Simulation summary

W on Ga's site with added H near the interface of amorphous Al2O3 on β-Ga2O3(-201), 2.3 Å into β-Ga2O3 from interface 1 | HSE06 (remark: one site in one model; shallow levels aren't counted; the passivant doesn't stay bonded at the defect; its depth differs with its charge) | stable charge with the Fermi level at the VBM of β-Ga2O3 4 e | stable charge with the Fermi level at the CBM of β-Ga2O3 2 e